- Mg4NiSiH4 (No. 12): HSE06 theoretical minimum direct band gap 1.35 eV